crystal	system	method	remark	binding energy (positive if bound) relative to interstitial H 0.3 Å into the monolayer WSe2 (Fermi level at the VBM of monolayer WSe2) [eV]
Se vacancy with added H near the interface of amorphous HfO2 on monolayer WSe2	d = 1.6 Å from interface 1 into ML WSe$_2$	HSE06+D3(BJ)	one site in one model; the passivant doesn't stay bonded at the defect; its depth differs with its charge; not checked against measurements	-0.42